A neutral Hf_Zr center in YHf2Zr (Pmm2) (32-atom cell) was studied in r2SCAN, where its N(E) within ~0.4 eV of E_F equals 0.880 states/eV per atom.
A 2D sheet of HfZrSe4 (C2/m) (1 layer) was studied in rev-vdW-DF2, where its ionization potential (IP) equals 5.72 eV.
Within PBE+D3(BJ), a P_S center in In4TeSe2S (P3m1) (1 in 4) is found to have a substitution energy of 1.60 eV.
Within PBEsol, AlBP2 (C2/m) is found to have a V/N of 15.6 Å3/atom.
Within LDA, Ti2CO (11-20) (R-3m) (6.0 Å film) is found to have a N(E) within ~0.2 eV of E_F of 0.568 states/eV per atom.
Fe substituting for Co in D019 MoCo3 (P63/mmc) (1 in 18) was studied in PBE, where its N(E) within ~0.4 eV of E_F equals 0.938 states/eV per atom, its spin polarization near E_F equals -2.20 %, its net spin magnetic moment per cell equals 5.845 Bohr magnetons and its maximum spin magnetic moment on a single atom equals 0.504 Bohr magnetons.
Within r2SCAN+D3(BJ), ZrTi3N4 (010) (C2/m) (6.1 Å film) is found to have a N(E) within ~0.2 eV of E_F of 0.476 states/eV per atom.
LaAu2Sn (110) (Fm-3m) (10.3 Å film) was studied in PBE, where its N(E) within ~0.2 eV of E_F equals 0.504 states/eV per atom.